Computed values

compound; symmetry; measured; functional; result
CsRbO₆; I4/mcm; -; r2SCAN+rVV10; "ρ 3.41 g cm⁻³; cohesive energy 3.03 eV atom⁻¹"
Sb2Se3; P21/c; "Sb2Se3 (Pnma): cohesive energy 2.82 eV per atom (heats of formation); Sb2Se3 (orthorhombic, Pnma): density 5.81 g/cm³"; r2SCAN+rVV10; "ρ 5.57 g cm⁻³; ΔE vs. competing phases 25 meV/atom; cohesive energy 3.00 eV atom⁻¹"
BiRuO₄; P2₁/c; -; DFT-r2SCAN; "ρ 8.21 g cm⁻³; ΔE vs. competing phases -19 meV/atom; cohesive energy 4.52 eV atom⁻¹"
Ag₂CdGeO₄; I4̄; -; DFT-r2SCAN; "ρ 6.91 g cm⁻³; ΔE vs. competing phases 75 meV/atom; electronic DOS g(EF) 0.02 per eV per atom"
La₃SbO; Pm3̄m; -; r2SCAN+rVV10; "ρ 7.33 g cm⁻³; ΔE vs. competing phases 104 meV/atom; cohesive energy 5.47 eV atom⁻¹; electronic DOS g(EF) 0.97 per eV per atom"
Pt₃Si₄; C2/m; -; DFT-r2SCAN; "ρ 10.35 g cm⁻³; ΔE vs. competing phases 53 meV/atom; cohesive energy 5.64 eV atom⁻¹; electronic DOS g(EF) 0.30 per eV per atom"
Al₄C₂SeS; I4̄; -; DFT-r2SCAN; "ρ 3.19 g cm⁻³; ΔE vs. competing phases 8 meV/atom; cohesive energy 5.02 eV atom⁻¹"
Y₃Rh₂Au₃; P4/mmm; -; DFT-r2SCAN; "ρ 10.93 g cm⁻³; ΔE vs. competing phases 138 meV/atom; cohesive energy 4.92 eV atom⁻¹; electronic DOS g(EF) 0.65 per eV per atom"
CdClF; P4/nmm; -; r2SCAN+D4; "ρ 5.53 g cm⁻³; ΔE vs. competing phases 66 meV/atom"
rock salt strontium monoxide; -; density 4.99 g/cm³ (rock salt, 300 K, X-ray density), cohesive energy 239.8 kcal/mol, or 5.199 eV per atom (atomization energy per formula unit); r2SCAN+rVV10; "ρ 5.07 g cm⁻³; ΔE vs. competing phases -847 meV/atom; cohesive energy 5.44 eV atom⁻¹"
C15 HfNi₂; Fd3̄m; -; DFT-r2SCAN; "ρ 12.21 g cm⁻³; ΔE vs. competing phases 45 meV/atom; cohesive energy 5.70 eV atom⁻¹; electronic DOS g(EF) 0.57 per eV per atom"
cubic gallium mononitride; -; "density 6.095 g/cm³ (zincblende); GaN (wurtzite, P63mc): cohesive energy 4.53 eV per atom"; DFT-r2SCAN; "ρ 6.11 g cm⁻³; ΔE vs. competing phases 7 meV/atom; cohesive energy 4.46 eV atom⁻¹"